First-principles data

reaction NiCp2* + H* → Ni(Cp)* + CpH* on Si-terminated NiSi2(111) | optB88-vdW//rev-vdW-DF2 (remark: the same calculation in rev-vdW-DF2 missed its lab check; the path may rise further; only an estimate, as no saddle converged) | activation barrier with respect to the separately adsorbed reactants: 0.62 eV
Te-for-Mo substitution in a freestanding 2H-phase MoTe2 monolayer | DFT-HSE06 | upper limit of the stable charge-state range: 1 e | minimum stable charge state: -1 e
the reaction CH3C(CH2)(CH3)N* → CH3C(CH2)CH3* + N* on N-terminated ε-TaN(10-11) | r2SCAN+rVV10//rev-vdW-DF2 (remark: the same calculation in rev-vdW-DF2 missed its lab check) | reaction barrier measured from the adsorbed reactant: 0.76 eV
CH3NCH2(ads) → CH3NCH(ads) + H(ads) on TiN(100) with mixed N/Ti termination | RPBE//rev-vdW-DF2 (remark: not checked against measurements) | ΔE_rxn (species adsorbed separately): 0.66 eV
InGaZnO4 in a low-density amorphous state at 5.24 g/cm³, In atom (with a share of the trapped electrons; neighbours O at 2.06, 2.10, 2.24 and 2.60 Å; nearest metal In at 2.78 Å; 4.71 Å from the defect) at interstitial H (charge -1; as a hydroxyl; nearest metals Zn at 2.3 Å, Zn at 2.6 Å, In at 2.9 Å, In at 3.0 Å and In at 3.3 Å) | DFT-r2SCAN (remark: such values missed their lab check, which had only other elements; a learned potential made the glass; metals trap two of the electrons, and in HSE06 such forms are almost never as stable as charge +1; the sign means little, as η is near 1) | C_Q (e²qQ/h) of ¹¹⁵In: -226 MHz | asymmetry parameter η of the electric field gradient tensor: 0.96
dual cation-doped m-Hf0.5Zr0.5O2 (P21/c) with La on 12.5% and Si on 6.25% of cation sites and charge-compensating vacancies on 3.12% of O sites, fully relaxed Hf13Zr13La4Si2O62 supercell, one special quasi-random structure | r2SCAN+rVV10 | average Z*_Born(La): 4.26 e | average Z*_Born(Hf): 5.04 e | average Z*_Born(Zr): 5.23 e | average Z*_Born(Si): 3.80 e | average Z*_Born(O): -2.55 e
pair of neutral C and Ar atoms in vacuum, lowest-lying state found, unrestricted orbitals | scalar-relativistic r2SCAN | number of spin-up minus spin-down electrons with the atoms 0.8 Å apart: 2 | number of spin-up minus spin-down electrons with the atoms 0.9 Å apart: 2 | number of spin-up minus spin-down electrons with the atoms 1 Å apart: 2 | number of spin-up minus spin-down electrons with the atoms 1.1 Å apart: 2 | number of spin-up minus spin-down electrons with the atoms 1.2 Å apart: 2 | number of spin-up minus spin-down electrons with the atoms 1.3 Å apart: 2
the reaction CH2F2* → CHF2* + H* on Rh(111) | rev-vdW-DF2 (remark: this method missed its lab check) | reaction barrier measured from the adsorbed reactant: 0.67 eV | energy of the activated complex relative to the reactant in the gas phase: 0.45 eV
gallium arsenide (space group #216), ordered alloy with yttrium at a site fraction x = 1/8 on the gallium sublattice, charge-neutral Ga7YAs8 cell with F-43m symmetry, under [111] uniaxial tensile stress, remaining stresses zero | DFT-r2SCAN | true stress at 1% tensile strain: 0.88 GPa | true stress at 2.5% tensile strain: 2.24 GPa | true stress at 5% tensile strain: 4.40 GPa | true stress at 7.5% tensile strain: 6.32 GPa | true stress at 10% tensile strain: 7.79 GPa | true stress at 12.5% tensile strain: 8.37 GPa
reaction Ir(MeCp)(chd)* → Ir(cyclo[C(CH2)CHCHCHCH])(chd)* + H* on Ir(211), chd: 1,3-cyclohexadiene | harmonic transition-state theory on rev-vdW-DF2 (remark: this method missed its lab check on barriers; a pose with a barely broken bond is lower) | log₁₀(k_−1/s⁻¹), reverse step, per site with θ = 1 for each reacting adsorbate, T = 300 °C: -8.1
the reaction H2* + I* → HI* + H* on Si-terminated hexagonal MoSi2(10-11) | r2SCAN+rVV10//rev-vdW-DF2 (remark: not checked against measurements; the surface itself rearranges) | ΔE_rxn (species adsorbed separately): 0.88 eV
molybdenum interstitial in amorphous Pd80Si20, largest interstitial voids as initial sites, relaxed, arithmetic mean over sites | DFT-r2SCAN (remark: a learned potential made the glass) | QB(Mo) at the TS of the lowest-Ea hop: 0.97 e | Bader volume of Mo at the saddle point of the lowest-barrier hop: 13.7 Å3 | Mo magnetic moment at the saddle point of the easiest hop: 0.3 Bohr magnetons | Mo nearest-neighbor distance in the transition state of the easiest hop: 2.44 angstrom